r2SCAN+rVV10 predicts that Rb2Zn2Te3 [No. 12] has an energy above the convex hull of 69 meV atom⁻¹, an E_coh per atom of 2.62 eV per atom, a density ρ of 4.60 g cm⁻³ and a formation energy per atom including spin-orbit coupling of -0.820 eV per atom.
DFT-r2SCAN gives ZnVO3F [No. 11] a calculated band gap Eg of 2.79 eV.
DFT-r2SCAN predicts that MgCu2Au2 [No. 12] has a L* value of 86, an a* of 7, a b* (CIELAB color) of 16 and a metric chroma C*ab of 17.
DFT-r2SCAN gives Cr2Pt9In [No. 123] a cell volume per atom of 15.3 Å^3/atom.
DFT-r2SCAN predicts that Sc2PtAu [No. 38] has a real permittivity ε′ at 633 nm of -3.5 and an imaginary part of the dielectric function at 633 nm of 14.
DFT-r2SCAN predicts that La12GeSi6 [Im-3] has a σ_abs/V for a small spherical nanoparticle in water at λ = 400–700 nm of 17 μm²/μm³ and a σ_abs/V for a small spherical nanoparticle in water at λ = 700–1350 nm of 4.5 μm²/μm³.
r2SCAN+rVV10 predicts that Rb3HTe [No. 221] has a 5p orbital population per Te atom (occupied states) of 5.3 and an occupied Te 5p band center relative to the valence band maximum of -0.43 eV.
DFT-r2SCAN gives the 99Ru Mössbauer spectrum of Ba2RuOsO6 [R-3m] a Ru Mössbauer shift δ (w.r.t. Ru metal) of -0.59 mm/s and a ruthenium electric field gradient (EFG) asymmetry parameter of 0.00.
DFT-r2SCAN predicts that La2NiCu3As4 [No. 115] has a σ_abs/V for a small spherical nanoparticle in water at λ = 400–700 nm of 16 μm²/μm³ and a σ_abs/V for a small spherical nanoparticle in water at λ = 700–1350 nm of 5.8 μm²/μm³.
DFT-r2SCAN gives Zn2GaAl [P4/mmm] a 3d orbital population per Zn atom (occupied states) of 9.9, an occupied Zn 3d band centre relative to EF of -7.96 eV, a 4s orbital population per Ga atom (occupied states) of 1.3, an occupied Ga 4s band centre relative to EF of -6.52 eV, a 4p orbital population per Ga atom (occupied states) of 2.8 and an occupied Ga 4p band centre relative to EF of -4.30 eV.
DFT-r2SCAN gives ScCo2NiC [No. 123] a real permittivity ε′ at 633 nm of 8.9 and an imaginary part of the dielectric function at 633 nm of 15.
DFT-r2SCAN gives Cu2SF [No. 74] an average Bader charge of Cu of 0.77 e, an average Bader charge of S of -0.76 e and an average Bader charge of F of -0.77 e.
DFT-r2SCAN predicts that Mg2Ni3Ge2 [No. 160] has an Im ε_inter at ħω = 3 eV of 8.6 and an Im ε_inter at ħω = 5 eV of 6.4.
DFT-r2SCAN predicts that Ba2AuZn7 [No. 115] has an unscreened free-carrier plasma energy ħω_p of 4.42 eV, a lowest of the three principal unscreened plasma energies of 3.72 eV, a lowest plasmon energy of 9.78 eV, a localized surface plasmon resonance quality factor −ε1/ε2 at 633 nm of 0.77, an αs (opaque sample) of 30 % and a fraction of daylight transmitted by a 10-nm-thick film of 30 %.
DFT-r2SCAN predicts that Ca5Au2N4 [No. 130] has a C11 of 103 GPa, a C12 of 53.4 GPa, a C13 of 42.8 GPa, a C33 of 178 GPa, a C44 of 29.5 GPa and a C66 of 40.7 GPa.
DFT-r2SCAN gives SrMg2GeSi [No. 107] a formation energy per atom of -0.45 eV per atom.
r2SCAN+rVV10 shifted to the HSE06 gap gives Rb2KNa3Br6 [C2/m] a direct absorption edge (α = 1 μm⁻¹) of 5.43 eV, a calculated optical absorption onset relative to Eg of 0.02 eV, a direct absorption edge (α = 10 μm⁻¹) of 6.20 eV, a direct absorption coefficient at 589 nm of 0.00 per μm and an ideal PCE at 0.5 μm absorber thickness (direct transitions only) of 0.0 %.
DFT-r2SCAN predicts that Nd2Rh2In [P4/mbm] has a 5d orbital population per Nd atom (occupied states) of 2.1, an occupied Nd 5d band centre relative to EF of -2.33 eV, a 4d orbital population per Rh atom (occupied states) of 8.5, an occupied Rh 4d band centre relative to EF of -2.15 eV, a 5s orbital population per In atom (occupied states) of 1.2 and an occupied In 5s band centre relative to EF of -5.83 eV.
DFT-HSE06 predicts that La6FeBr10 [P41] has a calculated lowest direct bandgap of 1.24 eV and a calculated band gap with SOC of 1.24 eV.
r2SCAN+rVV10 predicts that Y4CI5 [No. 12] has an unscreened free-carrier plasma energy ħω_p of 1.66 eV, a lowest of the three principal unscreened plasma energies of 0.44 eV, a lowest plasmon energy of 0.85 eV, a width of the transparent region above the plasmon frequency of 0.00 eV, an αs (opaque sample) of 73 % and a fraction of daylight transmitted by a 10-nm-thick film of 66 %.
r2SCAN with spin–orbit coupling predicts that NbOICl2 [No. 5] has a valence-band spin-splitting energy of 11 meV, a k-linear spin-splitting coefficient of the valence band of 0.11 eV Å and an energy separation of the spin-split conduction bands of 21 meV.
DFT-r2SCAN predicts that Sc4CBiSb [No. 63] has an EFG Vzz (C) of 0.37 ×10²¹ V/m², a carbon electric field gradient (EFG) asymmetry parameter of 0.01, an EFG Vzz (Bi) of -10.4 ×10²¹ V/m², a bismuth electric field gradient (EFG) asymmetry parameter of 0.09, a magnitude of the Bi quadrupole coupling constant of 106 MHz and a highest Bi NQR frequency of 17.7 MHz.
DFT-r2SCAN predicts that CuCd2(AsO4)2 [No. 2] has a cell volume per atom of 13.6 Å^3/atom.
r2SCAN+U predicts that Mn6OF11 [No. 8] has a calculated band gap Eg of 0.60 eV.
DFT-r2SCAN predicts that Ca3YAl8 [No. 160] has a ħω_p of 4.75 eV, a root mean square (RMS) electron velocity on the Fermi surface of 6.72 ×10⁵ m/s, a ρλ of 15.0 ×10⁻¹⁶ Ω m², a lowest Drude plasma frequency of 4.46 eV, a Drude plasma energy (maximum over directions) of 4.88 eV and a figure of merit ρλ along the optimal transport axis of 14.3 ×10⁻¹⁶ Ω m².
DFT-r2SCAN gives Y3GaS2 [No. 71] an unscreened free-carrier plasma energy ħω_p of 2.94 eV, a lowest of the three principal unscreened plasma energies of 2.55 eV, a lowest plasmon energy of 14.48 eV, an αs (opaque sample) of 54 %, a fraction of daylight transmitted by a 10-nm-thick film of 42 % and a hyperbolic bandwidth of 0.00 eV.
DFT-r2SCAN predicts that Sr2AgGe3 [No. 69] has a R(450 nm) of 46 %, a R(550 nm) of 44 %, a R(633 nm) of 41 % and a R(650 nm) of 40 %.
DFT-r2SCAN predicts that ScRhGe [No. 189] has a R(450 nm) of 48 %, a R(550 nm) of 44 %, a R(633 nm) of 46 % and a R(650 nm) of 46 %.
r2SCAN+rVV10 predicts that KHSO5·H2O [No. 15] has a cell volume per atom of 11.4 Å^3/atom.
DFT-HSE06 predicts that YNiSb [No. 194] has a calculated band gap Eg of 0.00 eV.
DFT-r2SCAN predicts that Sr2MgS3 [No. 164] has an energy separation ΔE to the next valence band of 0.11 eV.
r2SCAN+U gives Tl2SrNpF8 [No. 47] a minimum neptunium–fluorine bond distance d_min of 2.22 Å, a minimum strontium–fluorine bond distance d_min of 2.48 Å and a minimum thallium–fluorine bond distance d_min of 2.67 Å.